Calculated properties

With DFT (LDA), we obtain for a Mn atom occupying a Nb lattice site (12-fold site) in Nb3B2 (space group P4/mbm, tetragonal) (x_Mn = 8.33%) an average DOS within approximately ±0.4 eV of the Fermi level of 0.375 states/eV per atom.
Calculations on a Ge atom occupying a Ga lattice site (6-fold site) in Ni6Ga8Al (space group R-3, rhombohedral) (1 out of 16) with HISS yield an average DOS within approximately ±0.4 eV of the Fermi level of 0.200 states/eV per atom.
Calculations on a neutral Ru-site vacancy (site 1 of 3) in Ru5AuGa6 (space group Immm, orthorhombic) (24-site supercell) with DFT (r2SCAN) yield an average DOS within approximately ±0.4 eV of the Fermi level of 0.412 states/eV per atom.
Calculations on an Au atom occupying a Cu lattice site (next to 7 Cu, 2 Ni and 3 Zn) in NiCu7Zn4 (space group P-1, triclinic) (1 out of 14) with DFT (PBEsol) yield an average DOS within approximately ±0.4 eV of the Fermi level of 0.342 states/eV per atom.
Calculations on RhPtGe2 (space group Pmn21, orthorhombic) with DFT (LDA) yield an average DOS within approximately ±0.4 eV of the Fermi level of 0.254 states/eV per atom.
With HISS, we obtain for a Cu atom occupying an Al lattice site in Ni5Al2Ge (space group C2/m, monoclinic) (1 out of 8) an average DOS within approximately ±0.4 eV of the Fermi level of 0.296 states/eV per atom.
With DFT (PBEsol), we obtain for a neutral Rh-site vacancy (site 2 of 2) in Rh2Sb (space group Pnma, orthorhombic) (24-site supercell) an average DOS within approximately ±0.4 eV of the Fermi level of 0.632 states/eV per atom.
With DFT (r2SCAN), we obtain for the neutral Li interstitial in SrCoSeO6 (space group P312, trigonal) (27-site supercell) an average DOS within approximately ±0.4 eV of the Fermi level of 0.180 states/eV per atom, a spin polarisation near the Fermi level of -94.54 %, a net magnetic moment of the simulation cell (spin only) of 2 μ_B and a maximum local spin moment of 0.483 μ_B.